Q: What does r²SCAN+U give for CaFe₂Ti₂(PO₄)₆ (R3, No. 146)?
A: The hole effective mass mh* in the (001) plane is 8.3 m_e and the hole effective mass along the c axis is 9.6 m_e.

Q: What does r²SCAN give for YCoB₂ (Pnma, No. 62)?
A: The hole effective mass along the c axis is 0.88 m_e, the hole effective mass along [010] is 1.3 m_e and the a-axis hole mass mh,a is 1.8 m_e.

Q: What does r²SCAN+rVV10 give for K₃LaNp₂Te₆ (C2/m, No. 12)?
A: The hole mass 13° off the a-axis is 0.43 m_e, the hole effective mass at 13° from the c* axis is 1.8 m_e and the hole effective mass along [010] is 1.9 m_e.

Task: estimate the r²SCAN+U result for Ba₃YMo₂O₉ (Cm, No. 8).
Answer: hole effective mass along [010] 0.70 m_e and hole effective mass along the c axis 7.3 m_e